DFT results

RPBE predicts that Zn at the Σ19 (331)[1-10] symmetric tilt grain boundary in fcc Cu (one solute atom per 1.11 nm²) (remark: only its sign in r2SCAN was checked against measurements) has a Rice-Wang change in work of separation per solute atom, solute at its most stable site on either fracture surface (negative if embrittling) of -0.18 eV.
DFT-PBEsol gives interstitial O at the coincidence interface of C54 TiSi2(001) with Ta-terminated WC-type TaN(0001) (one solute atom in 1.38 nm², cells matched 7:19 at the surfaces, in-plane twist 4.2°, TaN strains -1.2% and -1.8%, abc setting ordered shortest to longest) (remark: the same calculation in r2SCAN missed its lab check; an idealized interface, with no sites tried inside the TaN; may depend strongly on the coverage; the conductor would break within itself first) a change in Griffith work of interfacial separation per solute atom (Rice-Wang, negative if embrittling), solute on the TiSi2 fracture surface of -0.36 eV.